Formula & Symmetry & Method & Result \\
\hline
MnNpSe4 & P2/m & r2SCAN+rVV10 & effective mass of electrons in the layer plane 0.48 m_e; density of states effective mass for electrons 0.69 m_e; effective density of states in the conduction band at 300 K 1.4e+19 cm^-3; E(next same-spin CB) − E(lowest CB) 0.70 eV; separation between the spin-up and spin-down conduction band minima 0.99 eV; mh 0.91 m_e \\
Np2SnCl8 & C2/m, No. 12 & r2SCAN+rVV10 & effective mass of electrons in the layer plane 6.1 m_e; density of states effective mass for electrons 5.3 m_e; effective density of states in the conduction band at 300 K 3.1e+20 cm^-3; E(next same-spin CB) − E(lowest CB) 0.01 eV; separation between the spin-up and spin-down conduction band minima 0.32 eV; mh 8.8 m_e \\
CuSiO3 & Pmma, No. 51 & r2SCAN+rVV10 & effective mass of electrons in the layer plane 7.8 m_e; density of states effective mass for electrons 9.8 m_e; effective density of states in the conduction band at 300 K 7.7e+20 cm^-3; E(next same-spin CB) − E(lowest CB) 0.00 eV; mh 8.8 m_e; hole effective mass parallel to the layers 6.1 m_e \\
SnNS & P2_1/c, No. 14 & r2SCAN+rVV10 & effective mass of electrons in the layer plane 0.20 m_e; density of states effective mass for electrons 1.2 m_e; effective density of states in the conduction band at 300 K 3.1e+19 cm^-3; ΔE to next CB 0.33 eV; mh 0.28 m_e; hole effective mass parallel to the layers 0.19 m_e \\
GaHSe & Cm, No. 8 & r2SCAN+rVV10 & effective mass of electrons in the layer plane 0.38 m_e; density of states effective mass for electrons 2.1 m_e; effective density of states in the conduction band at 300 K 7.7e+19 cm^-3; ΔE to next CB 0.02 eV; mh 2.0 m_e; hole effective mass parallel to the layers 3.4 m_e \\
C14H9Cu2N5S2 & P-1 & r2SCAN+rVV10 & effective mass of electrons in the layer plane 9.9 m_e; density of states effective mass for electrons 10 m_e; effective density of states in the conduction band at 300 K 8e+20 cm^-3; ΔE to next CB 0.01 eV; mh 2.9 m_e; hole effective mass parallel to the layers 1.9 m_e \\
CuMn5Cl12 & C2/m, No. 12 & r2SCAN+U+rVV10 & effective mass of electrons in the layer plane 8.1 m_e; density of states effective mass for electrons 9.8 m_e; effective density of states in the conduction band at 300 K 7.8e+20 cm^-3; E(next same-spin CB) − E(lowest CB) 3.70 eV; separation between the spin-up and spin-down conduction band minima 3.08 eV; mh 6.5 m_e \\
Na2(NH3)2B12H12 & P-3m1, No. 164 & r2SCAN+rVV10 & effective mass of electrons in the layer plane 0.50 m_e; density of states effective mass for electrons 0.49 m_e; effective density of states in the conduction band at 300 K 8.7e+18 cm^-3; ΔE to next CB 1.18 eV; mh 5.3 m_e; m*_DOS,h 17 m_e \\
PtTeICl & P2_1/m, No. 11 & r2SCAN+rVV10 & effective mass of electrons in the layer plane 0.36 m_e; density of states effective mass for electrons 0.89 m_e; effective density of states in the conduction band at 300 K 2.1e+19 cm^-3; ΔE to next CB 0.00 eV; mh 0.55 m_e; hole effective mass parallel to the layers 0.55 m_e \\
KCaAsO4·8H2O & Amm2, No. 38 & r2SCAN+rVV10 & effective mass of electrons in the layer plane 0.55 m_e; density of states effective mass for electrons 0.55 m_e; effective density of states in the conduction band at 300 K 1e+19 cm^-3; ΔE to next CB 2.58 eV; mh 9.9 m_e; hole effective mass parallel to the layers 7.3 m_e \\
MnS2 & C2/m & r2SCAN+rVV10 & effective mass of electrons in the layer plane 0.76 m_e; density of states effective mass for electrons 1.7 m_e; effective density of states in the conduction band at 300 K 5.6e+19 cm^-3; E(next same-spin CB) − E(lowest CB) 0.16 eV; mh 0.59 m_e; hole effective mass parallel to the layers 0.41 m_e \\
PdGeO4 & C2/m, No. 12 & r2SCAN+rVV10 & effective mass of electrons in the layer plane 0.71 m_e; density of states effective mass for electrons 2.8 m_e; effective density of states in the conduction band at 300 K 1.2e+20 cm^-3; ΔE to next CB 0.83 eV; mh 2.3 m_e; hole effective mass parallel to the layers 2.1 m_e \\
CuVO(SeO3)2 & P2_1/c, No. 14 & r2SCAN+rVV10 & effective mass of electrons in the layer plane 9.1 m_e; density of states effective mass for electrons 9.0 m_e; effective density of states in the conduction band at 300 K 6.8e+20 cm^-3; E(next same-spin CB) − E(lowest CB) 0.00 eV; mh 14 m_e; hole effective mass parallel to the layers 9.4 m_e \\
SrSn2I6 & C2/m & r2SCAN+rVV10 & effective mass of electrons in the layer plane 0.43 m_e; density of states effective mass for electrons 1.4 m_e; effective density of states in the conduction band at 300 K 4.2e+19 cm^-3; ΔE to next CB 0.18 eV; mh 1.6 m_e; hole effective mass parallel to the layers 1.8 m_e \\
Ge3As2P & C2/m, No. 12 & r2SCAN+rVV10 & effective mass of electrons in the layer plane 0.34 m_e; density of states effective mass for electrons 0.81 m_e; effective density of states in the conduction band at 300 K 1.8e+19 cm^-3; ΔE to next CB 0.11 eV; mh 0.36 m_e; hole effective mass parallel to the layers 0.63 m_e \\
Ca2Al(OH)6I·2H2O & P1, No. 1 & r2SCAN+rVV10 & effective mass of electrons in the layer plane 0.43 m_e; density of states effective mass for electrons 0.47 m_e; effective density of states in the conduction band at 300 K 8.2e+18 cm^-3; ΔE to next CB 2.20 eV; mh 8.8 m_e; hole effective mass parallel to the layers 6.4 m_e \\